When CH₃CNHCH₃ on the mixed nickel/silicon-terminated NiSi (111) surface is calculated with rev-vdW-DF2, the shortest C-Si distance (adsorbate C, surface Si) is 1.95 angstrom, the shortest N-Si distance (adsorbate N, surface Si) is 1.99 angstrom, the internal C-C bond length of the adsorbate is 1.52 angstrom and the longest C–N bond in the adsorbed species is 1.53 angstrom.